- Ge(100)-(2×1) with mixed OH/H termination (one OH and one H on every dimer, all OH on a common side of the row) in which 2.3 OH/nm² have been swapped for Cl, removal of one surface atom as GeCl2(g), 1.28 nm² cell: RPBE//r2SCAN+rVV10 (remark: not checked against measurements; an upper bound) removal energy at the easiest site found, with any ligands taken from the surface 2.25 eV
- initially bare 4H-SiC(11-20), after adsorbing 11.2 Cl per nm², removal of one surface atom as CCl4(g), 1.07 nm² cell: HSE06//r2SCAN+rVV10 (remark: not checked against measurements; a rebuilt layer, which a real surface needn't reach; an upper bound) removal energy at the easiest site found, with any ligands taken from the surface 7.75 eV
- reconstructed hydroxylated tetragonal SrTiO<sub>3</sub>(001), SrO-terminated, with OH bridging two Sr and lattice OH, after adsorbing 1.7 HF per nm², removal of one surface atom as SrF2(g), 1.21 nm² cell: r2SCAN+rVV10 (remark: not checked against measurements; an upper bound) removal energy at the easiest site found, with any ligands taken from the surface 4.67 eV
- initially bare Si(100), with buckled dimers (p(2×2)), after adsorbing 6.8 HBr per nm², removal of one surface atom as SiBr4(g), 1.18 nm² cell: HSE06//r2SCAN+rVV10 (remark: not checked against measurements; a rebuilt layer, which a real surface needn't reach; an upper bound) removal energy at the easiest site found, with any ligands taken from the surface 2.12 eV
- β-Si<sub>3</sub>N<sub>4</sub>(0001) (6.0 OH/nm², 6.0 NH/nm²) after uptake of 5.3 HF/nm², removal of one surface atom as NH3(g), 1.50 nm² cell: HSE06//r2SCAN+rVV10 (remark: not checked against measurements; a rebuilt layer, which a real surface needn't reach; an upper bound; the starting surface has a lower form) removal energy at the easiest site found, with any ligands taken from the surface 0.52 eV
- GaAs(110) (initially clean) + 0.7 HCl(ads) per nm², removal of one surface atom as GaCl(g), 1.35 nm² cell: HSE06//r2SCAN+rVV10 (remark: not checked against measurements; an upper bound) removal energy at the easiest site found, with any ligands taken from the surface 2.41 eV
- initially clean InP(110) after adsorption of 4.1 O atoms per nm², removal of one surface atom as PO(g), 1.47 nm² cell: rev-vdW-DF2//r2SCAN+rVV10 (remark: not checked against measurements; a rebuilt layer, which a real surface needn't reach; an upper bound) removal energy at the easiest site found, with any ligands taken from the surface 4.38 eV